Calculated properties

MoRuIrO6 [P3m1], +1% biaxial strain in the (0001) plane / PET-OMat-S (machine-learned potential) / ΔE vs. the undeformed cell 2.616 meV per atom / average in-plane stress (tensile positive) 4.211 GPa
zirconium dialuminide [P6/mmm], under uniaxial strain of -3% in the [1-100] direction / r2SCAN (remark: doubtful) / ΔE vs. the undeformed cell 10.02 meV per atom
2H-SnS2 [P-3m1], +0.8% biaxial strain in the (10-10) plane / BEEF-vdW / ΔE vs. the undeformed cell 0.560 meV per atom / average in-plane stress (tensile positive) 0.482 GPa
ordered Ga0.75Al0.25P [P-4m2], biaxially strained by +1.5% in the (001) plane, cell otherwise fixed / SevenNet-0 (machine-learned potential) / ΔE vs. the undeformed cell 4.707 meV per atom / average in-plane stress (tensile positive) 2.349 GPa
selenium(IV) oxide [Pmc2_1], under uniaxial strain of +2% in the [010] direction / rVV10 (remark: doubtful: it relaxed to a cell whose proportions differ from the given one's by over 8%) / ΔE vs. the undeformed cell 0.366 meV per atom / uniaxial stress (tension positive) 0.422 GPa
aluminium sulphide [C2/m], biaxially strained by -1% in the (001) plane / rVV10 / ΔE vs. the undeformed cell 1.741 meV per atom / average in-plane stress (tensile positive) -1.247 GPa
V2MoO8 (vanadium molybdenum oxide) [Cmm2], under uniaxial strain of +1% in the [100] direction / r2SCAN / ΔE vs. the undeformed cell 0.891 meV per atom / uniaxial stress (tension positive) 2.200 GPa
ordered CdS0.25Se0.75 [Pm], biaxially strained by +1.6% in the (001) plane, cell otherwise fixed / PET-OMat-S (machine-learned potential) / ΔE vs. the undeformed cell 4.757 meV per atom / average in-plane stress (tensile positive) 1.578 GPa
inverse Heusler Mn2RuSn [F-43m], -0.5% biaxial strain in the (111) plane / SevenNet-l3i5 (machine-learned potential) / ΔE vs. the undeformed cell 0.226 meV per atom / average in-plane stress (tensile positive) -0.470 GPa
ordered Hg0.5Zn0.5S0.5Se0.5 [R3m], biaxially strained by -1.5% in the (0001) plane / r2SCAN / ΔE vs. the undeformed cell 3.402 meV per atom / average in-plane stress (tensile positive) -1.512 GPa
CuZn2GaTe4 (copper zinc gallium telluride) [I-42m], biaxially strained by +1.6% in the (100) plane / optB88-vdW / ΔE vs. the undeformed cell 2.867 meV per atom / average in-plane stress (tensile positive) 0.989 GPa
Sn3MgO4 [Amm2], +3% shear strain between [010] and [100] / rVV10 / ΔE vs. the undeformed cell 4.056 meV per atom / τ_shear 2.345 GPa
Au3InSb2 (gold indium antimonide) [I4/mmm], shear strain of +5.4% between the [100] and [001] directions / SevenNet-l3i5 (machine-learned potential) / ΔE vs. the undeformed cell 1.294 meV per atom / τ_shear 0.320 GPa
O1-nickel dioxide [P-3m1], under uniaxial strain of +0.75% in the [1-100] direction / LDA / ΔE vs. the undeformed cell 0.505 meV per atom / uniaxial stress (tension positive) 2.508 GPa
GaAlP2 [R3m], +0.75% biaxial strain in the (0001) plane / PBEsol / ΔE vs. the undeformed cell 1.319 meV per atom / average in-plane stress (tensile positive) 1.399 GPa
FeSeS [Pmn21], +2.25% shear strain between [010] and [001] / revTPSS / ΔE vs. the undeformed cell 3.122 meV per atom / τ_shear 3.010 GPa
Cd5Hg2S6Se [Imm2], under uniaxial strain of -2% in the [100] direction / r2SCAN / ΔE vs. the undeformed cell 1.525 meV per atom / uniaxial stress (tension positive) -0.938 GPa
CaPdF6 (calcium palladium fluoride) [Fm-3m], biaxially strained by +3% in the (111) plane / r2SCAN / ΔE vs. the undeformed cell 4.116 meV per atom / average in-plane stress (tensile positive) 1.256 GPa
aluminum antimonide, biaxially strained by -1.2% in the (001) plane / PET-MAD-S 1.6 (machine-learned potential) / ΔE vs. the undeformed cell 2.032 meV per atom / average in-plane stress (tensile positive) -0.897 GPa
Cs2AgAuTe2 (cesium silver gold telluride) [P-6m2], under uniaxial strain of -0.5% in the [0001] direction / BEEF-vdW / ΔE vs. the undeformed cell 0.097 meV per atom / uniaxial stress (tension positive) -0.129 GPa
CuGeP2 [I-42d], biaxially strained by +1% in the (001) plane / PET-OMat-S (machine-learned potential) / ΔE vs. the undeformed cell 0.987 meV per atom / average in-plane stress (tensile positive) 0.830 GPa
niobium diphosphide [C2/m], biaxially strained by +1% in the (001) plane / SCAN+rVV10 / ΔE vs. the undeformed cell 2.801 meV per atom / average in-plane stress (tensile positive) 3.200 GPa
brownmillerite barium indate, under uniaxial strain of -1.2% in the [100] direction / PBEsol / ΔE vs. the undeformed cell 0.661 meV per atom / uniaxial stress (tension positive) -1.047 GPa
CuAl [Pm-3m], +2.4% biaxial strain in the (001) plane, other dimensions held / PET-OMat-S (machine-learned potential) / ΔE vs. the undeformed cell 10.35 meV per atom / average in-plane stress (tensile positive) 4.894 GPa